Q: What does r²SCAN give for an O atom (bonded to 1 In, 1 Ga and 1 Zn; 3.45 Å from the defect) at interstitial H (charge -1; as a hydroxyl; nearest metals Zn at 2.5 Å, Zn at 2.6 Å, In at 2.7 Å, In at 2.8 Å and Zn at 2.9 Å) in amorphous indium gallium zinc oxide with an atomic ratio of In:Ga:Zn = 1:1:4 (remark: such values missed their lab check; a learned potential made the glass; it may ionize in a larger cell; metals trap two of the electrons, and in HSE06 such forms are almost never as stable as charge +1)?
A: The ¹⁷O QCC (C_Q) is -4.09 MHz and the asymmetry parameter of the nuclear quadrupole interaction is 0.87.

Task: estimate the r2SCAN with semicore states result for an O atom (bonded to 1 In, 2 Ga and 1 Zn at 1.88 to 2.27 Å) in low-density amorphous InGaZnO₄ (4.75 g/cm³) (defect-free, quenched sample 5) (remark: such values missed their lab check; a learned potential made the glass).
Answer: ¹⁷O QCC (C_Q) -3.12 MHz

Task: estimate the r²SCAN result for an O atom (bonded to 3 Ga; 3.36 Å from the defect) at interstitial H (charge -1; as a hydroxyl; nearest metals Ga at 2.3 Å, Ga at 2.5 Å, Ga at 2.6 Å, Ga at 2.9 Å and Ga at 3.2 Å) in Ga₂O₃ in the amorphous phase (remark: such values missed their lab check; a learned potential made the glass; metals trap two of the electrons, and in HSE06 such forms are almost never as stable as charge +1; includes a lasting rearrangement of the glass).
Answer: ¹⁷O QCC (C_Q) 5.75 MHz and asymmetry parameter of the nuclear quadrupole interaction 0.51

Q: What does HSE06 on r2SCAN geometries give for an O atom (bonded to 2 In and 1 Zn; 2.98 Å from the defect) at an O vacancy holding one H (charge +1; as H on metal; the missing O was bonded to 2 In and 1 Zn; nearest metals In at 2.0 Å, Zn at 2.1 Å, In at 2.2 Å, In at 3.1 Å and Zn at 3.7 Å) in amorphous In-Zn mixed oxide with a molar In-to-Zn ratio of 1:1 (remark: such values missed their lab check; a learned potential made the glass; the sign means little, as η is near 1)?
A: The ¹⁷O QCC (C_Q) is -4.80 MHz.

Q: What does LAK on r2SCAN geometries give for an O atom (bonded to 1 Ga and 2 Zn; 2.72 Å from the defect) at an O vacancy holding one H (charge -1; as H on metal; the missing O was bonded to 4 Zn; nearest metals Zn at 1.7 Å, Zn at 2.1 Å, Zn at 2.2 Å, Zn at 2.7 Å and Ga at 3.1 Å) in amorphous Ga-Zn mixed oxide with a molar Ga-to-Zn ratio of 1:5 (remark: such values missed their lab check; a learned potential made the glass; it may ionize in a larger cell; metals trap two of the electrons, and in HSE06 such forms are almost never as stable as charge +1)?
A: The ¹⁷O QCC (C_Q) is 4.16 MHz.

Q: What does LAK on r2SCAN geometries give for an O atom (bonded to 3 In and 1 Ga; 3.29 Å from the defect) at interstitial H (charge -1; as a hydroxyl; nearest metals In at 2.6 Å, In at 2.8 Å, In at 2.8 Å, In at 2.9 Å and Ga at 3.0 Å) in amorphous In-Ga oxide (In:Ga = 3:1) (remark: such values missed their lab check; a learned potential made the glass; the structure isn't a minimum in HSE06; it may ionize in a larger cell; metals trap two of the electrons, and in HSE06 such forms are almost never as stable as charge +1; includes a lasting rearrangement of the glass)?
A: The ¹⁷O QCC (C_Q) is -2.39 MHz.

Task: estimate the LAK on r2SCAN geometries result for an O atom (bonded to 1 In and 3 Zn; 3.15 Å from the defect) at an O vacancy holding one H (charge +1; as H on metal; the missing O was bonded to 1 In, 1 Ga and 2 Zn; nearest metals Zn at 2.0 Å, Zn at 2.0 Å, In at 2.2 Å, Ga at 2.5 Å and Zn at 3.4 Å) in amorphous In-Ga-Zn oxide (In:Ga:Zn = 1:1:2) (remark: such values missed their lab check; a learned potential made the glass).
Answer: ¹⁷O QCC (C_Q) 3.83 MHz

Task: estimate the HSE06 on r2SCAN geometries result for an O atom (bonded to 2 In, 1 Ga and 1 Zn; 4.00 Å from the defect) at an O vacancy holding two H (charge +2; as one H on metal and a hydroxyl; the missing O was bonded to 3 In; nearest metals In at 2.1 Å, In at 2.5 Å, Zn at 2.8 Å, In at 2.9 Å and Zn at 3.4 Å) in amorphous In-Ga-Zn oxide (In:Ga:Zn = 4:2:3) (remark: such values missed their lab check; a learned potential made the glass).
Answer: ¹⁷O QCC (C_Q) -2.82 MHz

Task: estimate the HSE06 on r2SCAN geometries result for an O atom (bonded to 3 In at 2.04 to 2.17 Å) in amorphous indium gallium zinc oxide with an atomic ratio of In:Ga:Zn = 2:1:1 (defect-free, quenched sample 7) (remark: such values missed their lab check; a learned potential made the glass; the sign means little, as η is near 1).
Answer: ¹⁷O QCC (C_Q) -5.18 MHz

Task: estimate the HSE06 on r2SCAN geometries result for an O atom (neighbours Ga at 1.84 Å (which has 4 O), Ga at 1.90 Å (4 O), In at 2.13 Å (5 O); 3.38 Å from the defect) at an O vacancy holding one H (charge -1; as H on metal; the missing O was bonded to 3 In and 1 Ga; nearest metals Ga at 2.3 Å, In at 2.3 Å, In at 2.4 Å, In at 2.5 Å and Zn at 3.1 Å) in amorphous indium gallium zinc oxide with an atomic ratio of In:Ga:Zn = 1:2:1 (remark: such values missed their lab check; a learned potential made the glass; it may ionize in a larger cell; metals trap two of the electrons, and in HSE06 such forms are almost never as stable as charge +1; includes a lasting rearrangement of the glass).
Answer: ¹⁷O QCC (C_Q) 5.92 MHz and asymmetry parameter of the nuclear quadrupole interaction 0.34

Task: estimate the HSE06 on r2SCAN geometries result for an O atom (bonded to 3 In; 2.84 Å from the defect) at interstitial H (charge +1; as a hydroxyl; nearest metals In at 2.6 Å, In at 2.6 Å, In at 2.8 Å, In at 2.8 Å and In at 3.5 Å) in amorphous In2O3 (remark: such values missed their lab check; a learned potential made the glass).
Answer: ¹⁷O QCC (C_Q) 4.31 MHz

Task: estimate the LAK on r2SCAN geometries result for an O atom (bonded to 3 Ga; 3.22 Å from the defect) at an O vacancy (charge +2; the missing O was bonded to 2 In and 1 Ga; nearest metals In at 2.1 Å, In at 2.7 Å, Ga at 3.0 Å, Ga at 3.1 Å and Ga at 3.2 Å) in amorphous In-Ga oxide (In:Ga = 1:1) (remark: such values missed their lab check; a learned potential made the glass; includes a lasting rearrangement of the glass).
Answer: ¹⁷O QCC (C_Q) 5.89 MHz

Task: estimate the LAK on r2SCAN geometries result for an O atom (bonded to 3 Ga at 1.87 to 1.89 Å) in amorphous indium gallium zinc oxide with an atomic ratio of In:Ga:Zn = 3:1:2 (defect-free, quenched sample 7) (remark: such values missed their lab check; a learned potential made the glass).
Answer: ¹⁷O QCC (C_Q) 4.91 MHz

Task: estimate the LAK on r2SCAN geometries result for an O atom (bonded to 1 In and 3 Zn; 2.73 Å from the defect) at interstitial H (charge -1; as H on metal; nearest metals Zn at 1.7 Å, Zn at 1.7 Å, Zn at 2.9 Å, In at 2.9 Å and Zn at 3.1 Å) in amorphous In-Zn mixed oxide with a molar In-to-Zn ratio of 1:3 (remark: such values missed their lab check; a learned potential made the glass; usually not the lowest form at this charge; the sign means little, as η is near 1).
Answer: ¹⁷O QCC (C_Q) -2.34 MHz

Q: What does LAK on r2SCAN geometries give for an O atom (bonded to 3 In; 2.63 Å from the defect) at interstitial H (charge -1; as H on metal; nearest metals In at 1.9 Å, In at 1.9 Å, In at 2.4 Å, Zn at 2.7 Å and In at 3.0 Å) in amorphous indium gallium zinc oxide with an atomic ratio of In:Ga:Zn = 10:1:1 (remark: such values missed their lab check; a learned potential made the glass; usually not the lowest form at this charge)?
A: The ¹⁷O QCC (C_Q) is 4.19 MHz.

Task: estimate the r²SCAN result for an O atom (bonded to 3 In and 1 Ga; 3.37 Å from the defect) at an O vacancy (charge +2; the missing O was bonded to 3 In and 1 Zn; nearest metals In at 2.4 Å, In at 2.4 Å, In at 2.5 Å, Zn at 2.5 Å and Zn at 3.2 Å) in amorphous indium gallium zinc oxide with an atomic ratio of In:Ga:Zn = 4:1:1 (remark: such values missed their lab check; a learned potential made the glass).
Answer: ¹⁷O QCC (C_Q) 2.41 MHz and asymmetry parameter of the nuclear quadrupole interaction 0.64

Task: estimate the r²SCAN result for an O atom (bonded to 3 In and 1 Ga; 3.96 Å from the defect) at interstitial H (charge +1; as a hydroxyl; nearest metals In at 2.6 Å, Ga at 2.6 Å, In at 2.8 Å, In at 3.1 Å and In at 3.1 Å) in amorphous indium gallium zinc oxide with an atomic ratio of In:Ga:Zn = 3:2:1 (remark: such values missed their lab check; a learned potential made the glass; includes a lasting rearrangement of the glass).
Answer: ¹⁷O QCC (C_Q) 1.69 MHz and asymmetry parameter of the nuclear quadrupole interaction 0.69

Q: What does LAK on r2SCAN geometries give for an O atom (bonded to 2 In and 2 Zn; 3.82 Å from the defect) at an O vacancy holding one H (charge +1; as H on metal; the missing O was bonded to 1 In and 2 Zn; nearest metals Zn at 1.9 Å, In at 2.0 Å, Zn at 2.0 Å, In at 3.2 Å and Zn at 3.3 Å) in amorphous In-Zn mixed oxide with a molar In-to-Zn ratio of 1:2 (remark: such values missed their lab check; a learned potential made the glass)?
A: The ¹⁷O QCC (C_Q) is -2.75 MHz.

Q: What does LAK on r2SCAN geometries give for an O atom (bonded to 3 In and 1 Zn at 1.99 to 2.17 Å) in amorphous In-Zn mixed oxide with a molar In-to-Zn ratio of 2:1 (defect-free, quenched sample 1) (remark: such values missed their lab check; a learned potential made the glass)?
A: The ¹⁷O QCC (C_Q) is 1.23 MHz.

Q: What does r2SCAN with semicore states give for an O atom (bonded to 2 In and 2 Zn at 1.99 to 2.23 Å) (the lower in coupling of 2 such) in amorphous In-Ga-Zn oxide (In:Ga:Zn = 5:1:3) (defect-free, quenched sample 4) (remark: such values missed their lab check; a learned potential made the glass; the sign means little, as η is near 1)?
A: The ¹⁷O QCC (C_Q) is -2.63 MHz.

Task: estimate the LAK on r2SCAN geometries result for an O atom (bonded to 3 Ga; 2.90 Å from the defect) at an O vacancy holding two H (charge +2; as one H on metal and a hydroxyl; the missing O was bonded to 1 Ga and 3 Zn; nearest metals Ga at 1.8 Å, Zn at 2.1 Å, Zn at 2.3 Å, Zn at 2.8 Å and Zn at 3.3 Å) in amorphous indium gallium zinc oxide with an atomic ratio of In:Ga:Zn = 1:3:6 (remark: such values missed their lab check; a learned potential made the glass; the structure isn't a minimum in HSE06).
Answer: ¹⁷O QCC (C_Q) 5.01 MHz

Task: estimate the HSE06 on r2SCAN geometries result for an O atom (bonded to 1 In and 3 Zn; 3.73 Å from the defect) at interstitial H (charge +1; as a hydroxyl; nearest metals Zn at 2.3 Å, Zn at 2.4 Å, Zn at 2.4 Å, Zn at 2.5 Å and Zn at 2.9 Å) in amorphous In-Zn oxide (In:Zn = 1:5) (remark: such values missed their lab check; a learned potential made the glass; includes a lasting rearrangement of the glass).
Answer: ¹⁷O QCC (C_Q) -2.29 MHz

Task: estimate the HSE06 on r2SCAN geometries result for an O atom (bonded to 3 Ga at 1.86 to 1.92 Å) (the 3rd highest in coupling of 3 such) in amorphous Ga-Zn mixed oxide with a molar Ga-to-Zn ratio of 5:1 (defect-free, quenched sample 2) (remark: such values missed their lab check; a learned potential made the glass).
Answer: ¹⁷O QCC (C_Q) 5.18 MHz

Q: What does r²SCAN give for an O atom (bonded to 2 Ga; 2.79 Å from the defect) at an O vacancy (charge 0; the missing O was bonded to 1 Ga and 3 Zn; nearest metals Zn at 1.5 Å, Ga at 1.7 Å, Zn at 1.8 Å, Zn at 2.5 Å and Ga at 3.3 Å) in amorphous Ga-Zn mixed oxide with a molar Ga-to-Zn ratio of 1:1 (remark: such values missed their lab check; a learned potential made the glass)?
A: The ¹⁷O QCC (C_Q) is -4.70 MHz and the asymmetry parameter of the nuclear quadrupole interaction is 0.89.